Computed values

Q: What does PET-OMat-S (machine-learned potential) give for Zr2TeSe (Amm2)?
A: The energy relative to the Pmc21 ordering is -7.365 meV per atom.

Q: What does BEEF-vdW give for the tin lead germanide SnPbGe2 (Cc) (remark: doubtful: it includes the strain energy of another functional's geometry)?
A: The energy relative to the Pmc21 ordering is 2.337 meV per atom.